{"formula": "clean monoclinic ZrO2(-111) slab", "case": "surface Zr atom (bonded to 6 O, and to N of the adsorbate; 0.8 Å below the adsorbate-free surface's top heavy atom) beside intact adsorbed SiMe3(NHSiMe3), θ = 0.75 nm⁻²", "xc": "r2SCAN+rVV10", "remark": "at best metastable, as a reacted form is lower", "length of the shortest zirconium–oxygen bond [Å]": 2.02, "longest Zr–O bond [Å]": 2.29, "Zr–N(ads) bond length [Å]": 2.63}
{"formula": "otherwise unpassivated GaAs(110) surface", "case": "reaction CH3* + H* → CH4(g) (recombinative desorption) at two bonded surface atoms (Ga-CH3 and As-H), A = 1.35 nm² per surface cell", "xc": "transition-state theory on HSE06-D3(BJ)//r2SCAN+rVV10", "remark": "r2SCAN+rVV10 missed its lab check on barriers; a higher saddle may lie on the way", "log10 of the rate coefficient for crossing the barrier, in s⁻¹, at 400 °C": 1.3, "log10 of the rate coefficient for crossing the barrier, in s⁻¹, at 550 °C": 3.5, "log10 of the rate coefficient for crossing the barrier, in s⁻¹, at 700 °C": 5.0}
{"formula": "O vacancy containing two H atoms in an a-InGaZnO4 model cooled at 3 K/ps", "case": "n = 8 electron-trap sites, EF = E_CBM", "xc": "HSE06 (relaxed in HSE06)", "remark": "a learned potential made the glass; not checked against measurements", "fraction of sites with stable charge state +2 [%]": 100}
{"formula": "bare TiN(100) slab", "case": "reaction Ru(chd)(CO)3 → C9H7O3Ru* + H* (by C-H scission, on the surface's metal atoms; Ru(chd)(CO)3 = tricarbonyl(1,3-cyclohexadiene)ruthenium) at a full inhibitor layer of bis(dimethylamino)dimethylsilane (bound by SiMe2(NMe2)2 → SiC4H12N* + C2H6N*; 1.1 per nm²), less one molecule per cell,, surface cell area 1.78 nm², p = 10 Pa", "xc": "transition-state theory on r2SCAN+rVV10", "remark": "not checked against measurements; no saddle was found; the products lie above the transition state; with estimated vibrations", "lg of the reactive collision probability at the surface at 250 °C": -1.9}
{"formula": "RuO(C6H6)(ads) → Ru(C6H6)(ads) + O(ads) on the Ru(0001) surface", "xc": "rev-vdW-DF2", "remark": "this method puts whole depositions too far uphill", "energy of reaction with all species adsorbed separately [eV]": -0.50}
{"formula": "amorphous indium-gallium oxide (1:5 In:Ga)", "case": "Ga atom (bonded to 4 O; 3.10 Å from the defect) at an O vacancy holding one H (charge -1; as H on metal; the missing O was bonded to 3 Ga; nearest metals Ga at 1.6 Å, In at 1.8 Å, Ga at 2.1 Å, Ga at 3.1 Å and Ga at 3.4 Å)", "xc": "DFT (r2SCAN)", "remark": "such values missed their lab check; a learned potential made the glass; metals trap two of the electrons, and in HSE06 such forms are almost never as stable as charge +1; the sign means little, as η is near 1", "⁷¹Ga QCC (C_Q) [MHz]": 22.8, "EFG asymmetry parameter η": 0.96}
{"formula": "Si(nPr)Cl3 adsorbed on dried amorphous SiO2, with strained, exposed Si and 1.4 free OH per nm²", "case": "undissociated, 0.69 molecules/nm²", "xc": "r2SCAN+rVV10", "remark": "one small patch, and a learned potential made the glass; the surface is metastable, as it has a lower form; at best metastable, as a reacted form is lower in r2SCAN+rVV10", "energy cost of deforming the surface to its adsorbed geometry [eV]": 0.03, "adsorbate distortion energy [eV]": 0.02, "interaction term of the adsorption energy, with adsorbate and surface in their deformed geometries [eV]": -0.84, "nonlocal vdW term of the adsorption energy [eV]": -0.53}
{"formula": "gas-phase reaction AlH2Cl → AlH + HCl", "xc": "ωB97M-V//PBE0-D3(BJ)", "remark": "this method missed its lab check on main-group barriers", "ΔH‡ at 298 K for one step [kJ mol⁻¹]": 299.9}
{"formula": "amorphous In-Ga-Zn oxide (In:Ga:Zn = 2:1:2)", "case": "O atom (bonded to 2 In and 2 Zn at 1.97 to 2.18 Å), defect-free, quenched sample 4", "xc": "DFT (r2SCAN)", "remark": "such values missed their lab check; a learned potential made the glass", "nuclear quadrupole coupling constant C_Q of ¹⁷O [MHz]": -1.83, "EFG asymmetry parameter η": 0.77}
{"formula": "MoSi2", "case": "step along [001] on the (110) surface, C11b structure, unreconstructed, one layer high, from the vicinal (530) surface with terraces 9.0 Å wide", "xc": "DFT-PBEsol", "remark": "such dipoles came out smaller than the few measured ones", "electric dipole moment of one repeat length of step (positive for work function change ΔΦ < 0) [D]": -0.559}
{"formula": "rocksalt-structured GaN with 4.17% of its cation sites taken by Ca and 4.17% by Ti", "case": "no applied stress, one SQS realization with cell contents Ga44Ca2Ti2N48", "xc": "r2SCAN+rVV10", "remark": "this method missed its lab check", "energy above the wurtzite phase [meV per formula unit]": 754.2}
{"formula": "pristine Ru(0001) compared to a-HfO2 with a surface OH density of 6.7 per nm²", "case": "initial uptake of bis(2,4-dimethylpentadienyl)ruthenium with no inhibitor, partial pressure of the precursor: 10 Pa", "xc": "transition-state theory on optB88-vdW//r2SCAN+rVV10 (no better than guessing on published processes)", "remark": "r2SCAN+rVV10 missed its lab check on sticking probabilities; first steps on ideal surfaces, not a film's selectivity; one patch of a glass that a learned potential made; the limits are for a further step that takes 1 s or no time; this approach missed its lab check on selectivity; uptake on HfO2 is rough; uptake on Ru(0001) may be too high", "lower limit of log10 r_uptake(Ru(0001)) − log10 r_uptake(HfO2) at 150 °C": 0.0, "lower limit of log10 r_uptake(Ru(0001)) − log10 r_uptake(HfO2) at 250 °C": 0.0, "upper bound on log10 of the uptake-rate ratio, Ru(0001) to HfO2, at 150 °C": 3.8, "upper bound on log10 of the uptake-rate ratio, Ru(0001) to HfO2, at 250 °C": 4.1}
{"formula": "near-interface oxygen vacancy in a-HfO2/a-InGa3Zn2O8", "case": "2.6 Å into the amorphous InGa3Zn2O8 from interface 2, total charge +2, reaction: H in the O vacancy + H on a nearby anion → the vacancy + H2", "xc": "HISS + transition-state theory with a kT/h prefactor", "remark": "one path at one site in one model; not checked against measurements", "base-10 logarithm of the reverse rate constant (s⁻¹) including zero-point energy at 125 °C": 10.1, "base-10 logarithm of the reverse rate constant (s⁻¹) including zero-point energy at 400 °C": 11.5}
{"formula": "transfer of one hydrogen atom from SiH2I2* to the surface, leaving SiHI2*, on Ni/Si-terminated NiSi(111) with Si preadsorbed at an areal density of 2.6 nm⁻²", "case": "in-plane cell area 1.16 nm²", "xc": "RPBE//rev-vdW-DF2", "remark": "not checked against measurements", "energy of reaction with all species adsorbed separately [eV]": -0.88}
{"formula": "the gas-phase dissociative electron attachment e⁻ + AlH2(iBu) → AlH(iBu)⁻ + H", "xc": "ωB97M-V//ωB97X-D3(BJ)", "remark": "not checked against measurements", "thermodynamic threshold (T = 0 K) [eV]": 2.56}
{"formula": "gas-phase dissociative electron attachment e⁻ + AlCl2(OMe) → AlCl(OMe) + Cl⁻", "xc": "PBE0-D3(BJ)//ωB97X-D3(BJ)", "remark": "not checked against measurements", "thermodynamic threshold (T = 0 K) [eV]": 1.37}